Computed values

According to DFT-LDA, a perovskite (CaTiO3)_8 cell with 1 H inserted interstitially and Al occupying 1 of the Ti positions (lowest-energy configuration found, zero stress, space group P1, pseudocubic axes with a ≤ b ≤ c) (remark: not checked against measurements; the cell is polar, so this may be a frozen ferroelectric's response; includes local shifts around the defects) has a polarization estimated from nominal ionic charges of 4.9 μC/cm².
According to DFT (PBEsol), rutile-phase TiO2 containing 2 Ga in place of Ti and 1 vacant O site per 8 formula units (fully strained (110) epilayer on IrO2, lowest-energy configuration sampled, SG P1, axes as in ideal rutile, a ≤ b) (remark: not checked against measurements; for one orientation of the dopants; the cell is polar, so this may be a frozen ferroelectric's response; undoped rutile TiO2 comes out much too soft; includes local shifts around the defects) has a polarization estimated from nominal ionic charges of 19.6 μC/cm².
According to DFT (PBEsol), rutile TiO2 with 1 B for Ti and 1 interstitial H in 8 formula units (lowest arrangement found, stress-free, space group P1, the ideal rutile cell's axes a ≤ b) (remark: not checked against measurements; the cell is polar, so this may be a frozen ferroelectric's response; undoped rutile TiO2 comes out much too soft; includes local shifts around the defects) has a polarization estimated from nominal ionic charges of 33.2 μC/cm².
At the DFT-LDA level, Zn-doped rutile TiO2 with 2 Zn replacing Ti and 2 O vacancies per 8 formula units (lowest-energy arrangement identified, zero stress, space group P1, ideal rutile cell setting with a ≤ b) (remark: not checked against measurements; the rutile cell is probably only metastable; the cell is polar, so this may be a frozen ferroelectric's response; undoped rutile TiO2 comes out much too soft; includes local shifts around the defects) shows a polarization estimated from nominal ionic charges of 19.6 μC/cm².
At the DFT-LDA level, TiO2 (anatase, 8 f.u.) with Sc on 1 of the Ti sites and Cl on 1 of the O sites (configuration: lowest energy found, stress: zero, space group: Cm, axes: ideal anatase with a ≤ b) (remark: not checked against measurements; functionals give different space groups; the cell is polar, so this may be a frozen ferroelectric's response; includes local shifts around the defects) shows a polarization estimated from nominal ionic charges of 8.3 μC/cm².
At the r2SCAN+rVV10 level, a (110)-stacked superlattice of perovskite-structured SrTiO3 and BaZrO3 (alternating 2 and 2 cation layers, zero stress, space group P2, pseudocubic axes with a ≤ b) (remark: not checked against measurements; the cell is polar, so this may be a frozen ferroelectric's response; its symmetry isn't settled; omits the quantum motion that keeps real SrTiO3 non-polar) shows a polarization estimated from nominal ionic charges of 18.1 μC/cm².
At the DFT (PBEsol) level, TiO2:Ge (rutile, 2 Ge_Ti in 8 f.u.) (disorder modeled by one unstressed quasirandom cell, P1 space group, ideal rutile frame with b ≥ a) (remark: not checked against measurements; functionals disagree on whether it's polar; the cell is polar, so this may be a frozen ferroelectric's response; undoped rutile TiO2 comes out much too soft; includes local shifts around the defects) shows a polarization estimated from nominal ionic charges of 2.2 μC/cm².
According to r2SCAN+rVV10, rutile TiO2 with 2 Ti replaced by Ga and 2 by Ta in a supercell of 8 formula units (space group Cm, lowest-energy configuration sampled, fully relaxed at zero pressure, a ≤ b in the parent rutile frame) (remark: not checked against measurements; functionals disagree on whether it's polar; the cell is polar, so this may be a frozen ferroelectric's response; undoped rutile TiO2 comes out much too soft; includes local shifts around the defects) has a polarization estimated from nominal ionic charges of 4.8 μC/cm².
According to DFT (PBEsol), BaTiO3 (perovskite) (P4mm film in (001) orientation, in-plane lattice locked to SrRuO3, pseudocubic axes labeled so that a ≤ b) (remark: not checked against measurements; the cell is polar, so this may be a frozen ferroelectric's response) has a polarization estimated from nominal ionic charges of 27.1 μC/cm².
At the r2SCAN+rVV10 level, TiO2:Zr (rutile, 5 Zr_Ti in 8 f.u.) (1 SQS, σij = 0, SG Imm2, ideal rutile axes, a ≤ b) (remark: not checked against measurements; the cell is polar, so this may be a frozen ferroelectric's response; undoped rutile TiO2 comes out much too soft; includes local shifts around the defects) shows a polarization estimated from nominal ionic charges of 11.6 μC/cm².
At the DFT-LDA level, rutile TiO2 with 2 Al for Ti and 1 O vacancy in 16 formula units (lowest arrangement found, (110) film strained 50% of the way to the lattice of MoO2, space group Cm, the ideal rutile cell's axes a ≤ b) (remark: not checked against measurements; the rutile cell can't hold a distortion that may lower it; for one orientation of the dopants; the cell is polar, so this may be a frozen ferroelectric's response; undoped rutile TiO2 comes out much too soft; includes local shifts around the defects) shows a polarization estimated from nominal ionic charges of 8.1 μC/cm².
At the DFT (PBEsol) level, a rutile-type TiO2–HfO2 superlattice with (110) interfaces (1/1 cation-plane stacking, zero stress, Pm symmetry, ideal rutile axes a ≤ b) (remark: not checked against measurements; the cell is polar, so this may be a frozen ferroelectric's response; undoped rutile TiO2 comes out much too soft) shows a polarization estimated from nominal ionic charges of 19.4 μC/cm².
According to r2SCAN+rVV10, rutile TiO2 (P42/mnm phase, (110) film at 25% of the coherency strain on IrO2, ideal rutile frame with a ≤ b) (remark: not checked against measurements; functionals disagree on whether it's polar; its symmetry isn't settled; one mode may be slightly unstable; undoped rutile TiO2 comes out much too soft) has a polarization estimated from nominal ionic charges of 0.0 μC/cm².
At the DFT-LDA level, anatase TiO2 with 2 Dy for Ti and 1 O vacancy in 16 formula units (lowest arrangement found, stress-free, space group Pm, the ideal anatase cell's axes a ≤ b) (remark: not checked against measurements; the anatase cell is probably only metastable; functionals disagree on whether it's polar; the cell is polar, so this may be a frozen ferroelectric's response; includes local shifts around the defects) shows a polarization estimated from nominal ionic charges of 2.1 μC/cm².
At the r2SCAN+rVV10 level, BaTiO3 in the perovskite structure with 1 vacant Ba site and 1 vacant O site for every 8 formula units (lowest-energy configuration found, zero stress, space group Cm, pseudocubic axes with a ≤ b ≤ c) (remark: not checked against measurements; the cell is polar, so this may be a frozen ferroelectric's response; includes local shifts around the defects) shows a polarization estimated from nominal ionic charges of 18.3 μC/cm².
According to DFT-LDA, PbTiO3 (perovskite) (film orientation (001), biaxial strain +2%, space group Amm2 (No. 38), pseudocubic frame with a ≤ b) (remark: not checked against measurements; the cell is polar, so this may be a frozen ferroelectric's response) has a polarization estimated from nominal ionic charges of 49.9 μC/cm².